DFT results

r²SCAN run on hexagonal uranium rhenium silicide (U₂ReSi₃) (space group P6₃/mmc) finished: bare conduction-electron plasma energy Ep = 1.86 eV, minimum Drude plasma frequency over polarization directions = 1.63 eV, lowest volume plasmon energy Ep = 17.23 eV, total solar absorptance of an opaque surface = 43 %, VLT (10 nm film) = 19 %, spectral extent of optical hyperbolicity = 0.00 eV
r²SCAN run on Sc4Ag2GaAl (space group R-3m) finished: bare conduction-electron plasma energy Ep = 3.07 eV, lowest volume plasmon energy Ep = 12.80 eV, total solar absorptance of an opaque surface = 49 %, VLT (10 nm film) = 31 %, spectral extent of optical hyperbolicity = 0.00 eV, absorptive part ε2 of the interband dielectric function averaged from 800 to 2500 nm = 24
r²SCAN run on Y5PtZn4 (space group P4/mmm) finished: bare conduction-electron plasma energy Ep = 3.81 eV, minimum Drude plasma frequency over polarization directions = 3.08 eV, lowest volume plasmon energy Ep = 12.49 eV, −ε′/ε″ (633 nm) = 0.03, total solar absorptance of an opaque surface = 45 %, VLT (10 nm film) = 31 %
r²SCAN run on tetragonal Ta-Nb-W compound TaNbW₂ (space group P4/mmm) finished: bare conduction-electron plasma energy Ep = 7.93 eV, minimum Drude plasma frequency over polarization directions = 7.87 eV, lowest volume plasmon energy Ep = 14.69 eV, −ε′/ε″ (633 nm) = 0.25, total solar absorptance of an opaque surface = 34 %, VLT (10 nm film) = 25 %
r²SCAN run on cubic Y-Au-Zn compound YAu₂Zn (space group Fm3̄m) finished: bare conduction-electron plasma energy Ep = 6.78 eV, lowest volume plasmon energy Ep = 12.11 eV, −ε′/ε″ (633 nm) = 1.7, total solar absorptance of an opaque surface = 23 %, VLT (10 nm film) = 44 %, absorptive part ε2 of the interband dielectric function averaged from 800 to 2500 nm = 34
r²SCAN run on ScRh4ZnIn2 (space group P4/mmm) finished: bare conduction-electron plasma energy Ep = 3.66 eV, minimum Drude plasma frequency over polarization directions = 3.56 eV, lowest volume plasmon energy Ep = 13.03 eV, total solar absorptance of an opaque surface = 47 %, VLT (10 nm film) = 23 %, spectral extent of optical hyperbolicity = 0.00 eV
r²SCAN run on orthorhombic Ni-Zn-Al compound Ni₆ZnAl₅ (space group Cmmm) finished: bare conduction-electron plasma energy Ep = 6.81 eV, minimum Drude plasma frequency over polarization directions = 6.62 eV, lowest volume plasmon energy Ep = 18.06 eV, −ε′/ε″ (633 nm) = 0.21, total solar absorptance of an opaque surface = 37 %, VLT (10 nm film) = 47 %
r²SCAN run on monoclinic barium rhodium arsenide (BaRh₂As₂) (space group C2/c) finished: bare conduction-electron plasma energy Ep = 2.48 eV, minimum Drude plasma frequency over polarization directions = 2.18 eV, lowest volume plasmon energy Ep = 12.71 eV, total solar absorptance of an opaque surface = 49 %, VLT (10 nm film) = 35 %, spectral extent of optical hyperbolicity = 0.00 eV
r²SCAN run on rhombohedral La-Co-Ga compound LaCo₂Ga (space group R3̄m) finished: bare conduction-electron plasma energy Ep = 3.37 eV, minimum Drude plasma frequency over polarization directions = 2.72 eV, lowest volume plasmon energy Ep = 12.72 eV, −ε′/ε″ (633 nm) = 0.24, total solar absorptance of an opaque surface = 43 %, VLT (10 nm film) = 27 %
r²SCAN run on Ba2Pd4ZnAs3 (space group P-4m2) finished: bare conduction-electron plasma energy Ep = 3.78 eV, minimum Drude plasma frequency over polarization directions = 2.31 eV, lowest volume plasmon energy Ep = 12.40 eV, −ε′/ε″ (633 nm) = 0.66, total solar absorptance of an opaque surface = 46 %, VLT (10 nm film) = 53 %
r²SCAN run on hexagonal rhodium zinc phosphide (Rh₆ZnP₄) (space group P6̄m2) finished: bare conduction-electron plasma energy Ep = 2.97 eV, minimum Drude plasma frequency over polarization directions = 2.63 eV, lowest volume plasmon energy Ep = 21.09 eV, total solar absorptance of an opaque surface = 49 %, VLT (10 nm film) = 25 %, spectral extent of optical hyperbolicity = 0.00 eV
r²SCAN run on tetragonal calcium copper silver germanide (Ca₂Cu₃AgGe₄) (space group P4̄m2) finished: bare conduction-electron plasma energy Ep = 5.75 eV, minimum Drude plasma frequency over polarization directions = 5.33 eV, lowest volume plasmon energy Ep = 13.97 eV, −ε′/ε″ (633 nm) = 1.3, total solar absorptance of an opaque surface = 33 %, VLT (10 nm film) = 49 %
r²SCAN run on orthorhombic Ag-Au-Ga compound AgAu₆Ga₂ (space group Amm2) finished: bare conduction-electron plasma energy Ep = 5.97 eV, minimum Drude plasma frequency over polarization directions = 5.73 eV, −ε′/ε″ (633 nm) = 1.1, total solar absorptance of an opaque surface = 25 %, VLT (10 nm film) = 24 %, spectral extent of optical hyperbolicity = 0.00 eV
r2SCAN+rVV10 run on orthorhombic barium palladium antimonide (BaPdSb₃) (space group Cmcm) finished: bare conduction-electron plasma energy Ep = 4.45 eV, minimum Drude plasma frequency over polarization directions = 1.78 eV, lowest volume plasmon energy Ep = 12.71 eV, −ε′/ε″ (633 nm) = 0.05, total solar absorptance of an opaque surface = 41 %, VLT (10 nm film) = 31 %
r²SCAN run on tetragonal Ti-Nb-Ni compound Ti₅NbNi₄ (space group P4/mmm) finished: bare conduction-electron plasma energy Ep = 3.72 eV, minimum Drude plasma frequency over polarization directions = 2.37 eV, lowest volume plasmon energy Ep = 16.19 eV, −ε′/ε″ (633 nm) = 0.12, total solar absorptance of an opaque surface = 39 %, VLT (10 nm film) = 28 %
r²SCAN run on Ir4Pt (space group Immm) finished: bare conduction-electron plasma energy Ep = 8.34 eV, minimum Drude plasma frequency over polarization directions = 7.73 eV, −ε′/ε″ (633 nm) = 0.73, total solar absorptance of an opaque surface = 19 %, VLT (10 nm film) = 10 %, spectral extent of optical hyperbolicity = 0.00 eV